{"compound": "monoclinic Au2Pd5Sb", "space_group": "#12", "system": "O_{i}^{0}, 32-atom cell, chemical potentials of the pure elements", "method": "DFT (r2SCAN)", "formation energy E_f [eV]": 0.72}
{"compound": "YLuSc2O6", "space_group": "R3", "system": "neutral Y interstitial, 40-atom cell, from the pure elements", "method": "r2SCAN+D3(BJ)-ATM+SOC", "remark": "doubtful: it includes the strain energy of another functional's geometry", "formation energy E_f [eV]": 4.95}
{"compound": "La8PtPd5", "space_group": "I-4", "system": "neutral La vacancy (next to 3 Pd), 28-atom cell, from the pure elements", "method": "DFT (PBEsol)", "formation energy E_f [eV]": 1.76}
{"compound": "tetragonal In7AsSb6", "space_group": "#119", "system": "As_{In}^{0} (site 2 of 4), 28-atom cell, chemical potentials of the pure elements", "method": "DFT-LDA", "remark": "doubtful: it includes the strain energy of another functional's geometry", "formation energy E_f [eV]": 1.42}
{"compound": "trigonal ZrHf2C3", "space_group": "#164", "system": "V_{Zr}^{0}, 36-atom cell, chemical potentials of the pure elements", "method": "SCAN", "remark": "doubtful: it includes the strain energy of another functional's geometry", "formation energy E_f [eV]": 9.79}
{"compound": "cubic Cu7Ge", "space_group": "#225", "system": "V_{Ge}^{0}, 32-atom simulation cell, Ge-rich chemical potentials", "method": "r2SCAN+SOC", "formation energy E_f [eV]": 1.21}
{"compound": "rhombohedral Al3Ni4Hf", "space_group": "#166", "system": "V_{Ni}^{0} (next to 5 Al, 3 Hf and 6 Ni), 32-atom cell, chemical potentials of the pure elements", "method": "DFT (PBEsol)", "formation energy E_f [eV]": 1.05}
{"compound": "cubic TaKO3", "system": "H_{i}^{0}, 40-atom cell, chemical potentials of the pure elements", "method": "MACE-MPA-0 (machine-learned potential)", "formation energy E_f [eV]": 0.44}